Compound  Symmetry  Functional  Remark  Density of states within about 0.4 eV of the Fermi level [states/eV per atom]  Spin polarisation near the Fermi level [%]  Largest spin moment on one atom [μB]  Energy of mixing from FePd3 and HfPd3 in the Pm-3m structure [meV/atom]
Pd9Fe2Hf  P-3m1  HISS  not the ground state  0.263  -7.35  3.994  -2.198